DFT results

ordered Ba0.5Ca0.5As (space group P-6m2), (11-20) facet, 11.8 Å slab by HSE -> computed direct band gap 0.516 eV
NaICl2 (space group P63/mmc), (10-10) facet, 15.2 Å slab by HSE -> computed direct band gap 2.534 eV